Computed values

1. Cu1 Fe1 Zn1 [I4mm, #107]: r²SCAN mean Bader charge (Fe) 0.20 e, mean Bader charge (Cu) -0.21 e, mean Bader charge (Zn) 0.01 e
2. As1 Mg4 Rb1 Sb2 [P4/mmm, #123]: r2SCAN+rVV10 mean Bader charge (Rb) 0.80 e, mean Bader charge (Mg) 1.55 e, mean Bader charge (Sb) -2.23 e, mean Bader charge (As) -2.56 e
3. Sc8CoAu2 [C2/m]: r²SCAN mean Bader charge (Sc) 1.28 e, mean Bader charge (Co) -3.65 e, mean Bader charge (Au) -3.31 e
4. Al2 Cu2 La3 [Immm, #71]: r²SCAN mean Bader charge (La) 1.14 e, mean Bader charge (Cu) -1.01 e, mean Bader charge (Al) -0.71 e